Calculated properties

Sn$_{3}$S$_{4}$Se$_{2}$ (space group P3m1) by DFT (LDA) → hole effective mass (harmonic mean over directions) 0.575 mₑ
BeCd$_{3}$Se$_{2}$Te$_{2}$ (space group Pmm2) by TM → hole effective mass (harmonic mean over directions) 0.233 mₑ
PbMg2ZnSeTe3 (space group Amm2) by DFT-r2SCAN → hole effective mass (harmonic mean over directions) 0.390 mₑ
NaIrSSe (space group R3m) by DFT-r2SCAN → hole effective mass (harmonic mean over directions) 0.930 mₑ
LiSeAsS (space group Pm) by DFT-PBEsol (remark: doubtful) → hole effective mass (harmonic mean over directions) 0.289 mₑ
PoSe2 (space group C2/m) by SG4 (remark: doubtful) → hole effective mass (harmonic mean over directions) 0.223 mₑ
tin nitride (Sn$_{3}$N$_{4}$) (space group R$\bar{3}$m) by TASK → hole effective mass (harmonic mean over directions) 0.227 mₑ
Ba$_{2}$CdF$_{6}$ (space group Immm) by r2SCAN+rVV10 (remark: doubtful) → hole effective mass (harmonic mean over directions) 4.784 mₑ
Rb$_{4}$Na$_{2}$PAs (space group P$\bar{6}$m2) by r2SCAN+SOC → hole effective mass (harmonic mean over directions) 0.925 mₑ
Bi$_{2}$S$_{2}$BrI (space group Pmm2) by rev-vdW-DF2 → hole effective mass (harmonic mean over directions) 0.562 mₑ
Be2Cd3STe4 (space group R3m) by rMS-RPBEl → hole effective mass (harmonic mean over directions) 0.254 mₑ
Hf$_{2}$SnS$_{3}$Se$_{3}$ (space group P3m1) by rVV10 (remark: doubtful: the gap is so narrow that the bands may be inverted) → hole effective mass (harmonic mean over directions) 0.274 mₑ
Cd4ZnSe5 (space group I-4m2) by rev-vdW-DF2 → hole effective mass (harmonic mean over directions) 0.126 mₑ
Li2GaScO4 (space group P2/m) by DFT (LDA) (remark: doubtful) → hole effective mass (harmonic mean over directions) 1.446 mₑ
ScGe$_{2}$TaO$_{8}$ (space group I$\bar{4}$m2) by mTASK (remark: doubtful) → hole effective mass (harmonic mean over directions) 3.128 mₑ
AgZn2AlS4 (space group I-42m) by DFT (LDA) → hole effective mass (harmonic mean over directions) 0.508 mₑ
RbAuTeSe$_{2}$ (space group C2/c) by r2SCAN+D3(BJ)-ATM → hole effective mass (harmonic mean over directions) 0.631 mₑ
SrMgC$_{4}$ (space group Cmmm) by DFT-r2SCAN → hole effective mass (harmonic mean over directions) 1.364 mₑ
Ge5STe4 (space group C2/m) by optPBE-vdW (remark: doubtful) → hole effective mass (harmonic mean over directions) 0.034 mₑ
ZnMoN$_{2}$ (space group P6$_{3}$/mmc) by DFT-r2SCAN → hole effective mass (harmonic mean over directions) 0.796 mₑ
MgAgI$_{3}$ (space group R$\bar{3}$) by DFT-PBEsol → hole effective mass (harmonic mean over directions) 0.661 mₑ, shear modulus (VRH average) 6.47 GPa, VRH Young's modulus 16.82 GPa, elastic stiffness c11 44.83 GPa, elastic stiffness c12 19.84 GPa
LaGaF$_{6}$ (space group R$\bar{3}$) by DFT-r2SCAN (remark: doubtful) → hole effective mass (harmonic mean over directions) 5.819 mₑ
RbLiZnTe$_{2}$ (space group P3m1) by DFT-r2SCAN → hole effective mass (harmonic mean over directions) 0.483 mₑ
ScIn$_{5}$N$_{6}$ (space group P3m1) by TM (remark: doubtful: the gap is so narrow that the bands may be inverted) → hole effective mass (harmonic mean over directions) 0.175 mₑ